Calculations on NiCp2 adsorbed on Ir(111), with a quarter layer of O in fcc hollows (2×2) (coverage 0.98 per nm², intact) with rev-vdW-DF2 (remark: partly dissociated, with a bond stretched by over 18%) yield a shortest bond from adsorbate Ni to surface Ir of 2.49 Å.